Calculated properties

formula & method & remark & ΔG$_{ads}$ (harmonic approximation, 200 °C, 10 Pa) [eV] & ΔG$_{ads}$ (harmonic approximation, 300 °C, 10 Pa) [eV] & ΔG$_{ads}$ (harmonic approximation, 400 °C, 10 Pa) [eV] \\
\hline
adsorbed SiClF$_3$ on Si-terminated tetragonal MoSi$_2$(112) & r2SCAN+rVV10//rev-vdW-DF2 & the same calculation in rev-vdW-DF2 missed its lab check on binding energies & 0.85 & 1.07 & 1.30 \\
BH$_2$OH adsorbate on Mo(110) & optB88-vdW//rev-vdW-DF2 & the same calculation in rev-vdW-DF2 missed its lab check on binding energies & -0.76 & -0.49 & -0.22 \\
adsorbed SiHI$_3$ on the Ni-terminated (100) surface of δ-Ni$_2$Si (axis convention b < a < c) & RPBE//rev-vdW-DF2 & the same calculation in rev-vdW-DF2 missed its lab check on binding energies; some starts fell apart, so it may be short-lived & 0.22 & 0.48 & 0.75 \\
C6H6 adsorbed on Ru(10-15) & rev-vdW-DF2 & this method missed its lab check on binding energies & -1.35 & -1.10 & -0.85 \\
CH$_4$ adsorbed on the Co/Si termination of CoSi$_2$(110) & optB88-vdW//rev-vdW-DF2 & the same calculation in rev-vdW-DF2 missed its lab check on binding energies & 0.61 & 0.76 & 0.91 \\
CH$_3$CHCH$_2$ on the Si-terminated C49-TiSi$_2$(021) surface (a < c < b) & rev-vdW-DF2 & this method missed its lab check on binding energies & 0.21 & 0.48 & 0.75 \\
CH$_2$CO adsorbate on Ir(211) & optB88-vdW//rev-vdW-DF2 & the same calculation in rev-vdW-DF2 missed its lab check on binding energies & -0.91 & -0.66 & -0.41 \\